DFT results

| formula | system | functional | remark | energy gain on capture of a free H atom (positive if bound) without change of the charge state 0 [eV] | binding energy (BE) relative to gas-phase atomic H (EF − E_VBM = 0 in Si0.75Ge0.25, positive means bound) [eV] | energy cost of removing the bound H as a free atom with EF at mid-gap of Si0.75Ge0.25 [eV] | binding energy with respect to free atomic hydrogen for a Fermi level at the Si0.75Ge0.25 conduction-band edge (positive means favourable) [eV] |
|---|---|---|---|---|---|---|---|
| Si dangling bond (backed by two Si and one Ge) with added H near the interface of nitrided SiO2 on Si0.75Ge0.25(110) strained to Si | d_int = 0.7 Å (in Si0.75Ge0.25, from interface #1) | r2SCAN meta-GGA | one site in one model; a lower structure may be missing; the same calculation in HSE06 missed its lab check | 3.44 | 3.44 | 3.44 | 3.33 |